| Compound | Symmetry | System | Method | Remark | Result |
|---|---|---|---|---|---|
| Sr2Pd3P3 | No. 71 | r2SCAN structure, axes a < b < c | r2SCAN + spin-orbit coupling | - | areal ballistic conductance for transport normal to the (111) plane 0.320 ×10¹⁵ S/m² |
| L21 Ni2VAl | - | - | r2SCAN | not checked against measurements; the lattice has imaginary phonons at 295 K in one or more functionals | areal ballistic conductance for transport normal to the (001) plane 0.643 ×10¹⁵ S/m²; areal ballistic conductance for transport normal to the (110) plane 0.673 ×10¹⁵ S/m²; areal ballistic conductance for transport normal to the (111) plane 0.699 ×10¹⁵ S/m²; ⟨G/A⟩ in the ballistic limit, averaged over all plane normals 0.675 ×10¹⁵ S/m² |
| Pt3Sb | No. 139 | r2SCAN structure | r2SCAN + spin-orbit coupling | - | areal ballistic conductance for transport normal to the (001) plane 0.0703 ×10¹⁵ S/m²; areal ballistic conductance for transport normal to the (100) plane 0.145 ×10¹⁵ S/m²; areal ballistic conductance for transport normal to the (110) plane 0.157 ×10¹⁵ S/m²; areal ballistic conductance for transport normal to the (101) plane 0.143 ×10¹⁵ S/m²; areal ballistic conductance for transport normal to the (111) plane 0.155 ×10¹⁵ S/m² |
| C14 Laves phase MgZn2 | - | r2SCAN structure | PBEsol | - | areal ballistic conductance for transport normal to the (0001) plane 0.486 ×10¹⁵ S/m²; areal ballistic conductance for transport normal to the (10-10) plane 0.509 ×10¹⁵ S/m²; areal ballistic conductance for transport normal to the (11-20) plane 0.522 ×10¹⁵ S/m²; areal ballistic conductance for transport normal to the (10-11) plane 0.519 ×10¹⁵ S/m² |
| SrNi2Sb2 | I4/mmm | r2SCAN structure | HSE06 | - | areal ballistic conductance for transport normal to the (001) plane 0.560 ×10¹⁵ S/m²; areal ballistic conductance for transport normal to the (100) plane 0.499 ×10¹⁵ S/m²; areal ballistic conductance for transport normal to the (110) plane 0.485 ×10¹⁵ S/m²; areal ballistic conductance for transport normal to the (101) plane 0.516 ×10¹⁵ S/m²; areal ballistic conductance for transport normal to the (111) plane 0.497 ×10¹⁵ S/m² |
| Pt5AlP | No. 123 | r2SCAN structure | HSE06 | - | areal ballistic conductance for transport normal to the (001) plane 0.196 ×10¹⁵ S/m²; areal ballistic conductance for transport normal to the (100) plane 0.144 ×10¹⁵ S/m²; areal ballistic conductance for transport normal to the (110) plane 0.144 ×10¹⁵ S/m²; areal ballistic conductance for transport normal to the (101) plane 0.158 ×10¹⁵ S/m²; areal ballistic conductance for transport normal to the (111) plane 0.149 ×10¹⁵ S/m² |
| TaBe2 | Fd-3m | r2SCAN structure | r2SCAN | - | areal ballistic conductance for transport normal to the (001) plane 0.442 ×10¹⁵ S/m²; areal ballistic conductance for transport normal to the (110) plane 0.459 ×10¹⁵ S/m²; areal ballistic conductance for transport normal to the (111) plane 0.474 ×10¹⁵ S/m² |
| HfRhSn | No. 190 | r2SCAN structure | LAK | - | areal ballistic conductance for transport normal to the (0001) plane 0.331 ×10¹⁵ S/m²; areal ballistic conductance for transport normal to the (10-10) plane 0.115 ×10¹⁵ S/m²; areal ballistic conductance for transport normal to the (11-20) plane 0.118 ×10¹⁵ S/m²; areal ballistic conductance for transport normal to the (10-11) plane 0.236 ×10¹⁵ S/m² |
| NiBi3 | No. 62 | r2SCAN structure, axes b < a < c | r2SCAN + spin-orbit coupling | without dispersion, so weakly bound layers or chains may lie too far apart | areal ballistic conductance for transport normal to the (111) plane 0.350 ×10¹⁵ S/m² |
| gamma2′-AuCd | - | - | RPBE | not checked against measurements | areal ballistic conductance for transport normal to the (111) plane 0.760 ×10¹⁵ S/m²; ⟨G/A⟩ in the ballistic limit, averaged over all plane normals 0.775 ×10¹⁵ S/m² |
| tetragonal tungsten silicide | - | - | LAK | not checked against measurements | areal ballistic conductance for transport normal to the (001) plane 0.126 ×10¹⁵ S/m²; areal ballistic conductance for transport normal to the (100) plane 0.126 ×10¹⁵ S/m²; areal ballistic conductance for transport normal to the (110) plane 0.129 ×10¹⁵ S/m²; areal ballistic conductance for transport normal to the (101) plane 0.140 ×10¹⁵ S/m²; areal ballistic conductance for transport normal to the (111) plane 0.135 ×10¹⁵ S/m²; ⟨G/A⟩ in the ballistic limit, averaged over all plane normals 0.140 ×10¹⁵ S/m² |
| LaNi9Si2 | No. 141 | r2SCAN structure | LAK | - | areal ballistic conductance for transport normal to the (001) plane 0.512 ×10¹⁵ S/m²; areal ballistic conductance for transport normal to the (100) plane 0.280 ×10¹⁵ S/m²; areal ballistic conductance for transport normal to the (110) plane 0.298 ×10¹⁵ S/m²; areal ballistic conductance for transport normal to the (101) plane 0.463 ×10¹⁵ S/m²; areal ballistic conductance for transport normal to the (111) plane 0.436 ×10¹⁵ S/m² |
| Ti2TlC | No. 194 | r2SCAN structure | r2SCAN + spin-orbit coupling | - | areal ballistic conductance for transport normal to the (0001) plane 0.147 ×10¹⁵ S/m²; areal ballistic conductance for transport normal to the (10-10) plane 0.438 ×10¹⁵ S/m²; areal ballistic conductance for transport normal to the (11-20) plane 0.420 ×10¹⁵ S/m²; areal ballistic conductance for transport normal to the (10-11) plane 0.432 ×10¹⁵ S/m² |
| Hf2Ge | No. 140 | r2SCAN structure | LAK | - | areal ballistic conductance for transport normal to the (001) plane 0.522 ×10¹⁵ S/m²; areal ballistic conductance for transport normal to the (100) plane 0.273 ×10¹⁵ S/m²; areal ballistic conductance for transport normal to the (110) plane 0.272 ×10¹⁵ S/m²; areal ballistic conductance for transport normal to the (101) plane 0.462 ×10¹⁵ S/m²; areal ballistic conductance for transport normal to the (111) plane 0.425 ×10¹⁵ S/m² |
| hexagonal palladium monotelluride | - | r2SCAN structure | r2SCAN + spin-orbit coupling | - | areal ballistic conductance for transport normal to the (0001) plane 0.823 ×10¹⁵ S/m²; areal ballistic conductance for transport normal to the (10-10) plane 0.557 ×10¹⁵ S/m²; areal ballistic conductance for transport normal to the (11-20) plane 0.581 ×10¹⁵ S/m²; areal ballistic conductance for transport normal to the (10-11) plane 0.620 ×10¹⁵ S/m² |
| ZrAu3 | No. 59 | r2SCAN structure, axes a < c < b | r2SCAN + spin-orbit coupling | - | areal ballistic conductance for transport normal to the (111) plane 0.479 ×10¹⁵ S/m² |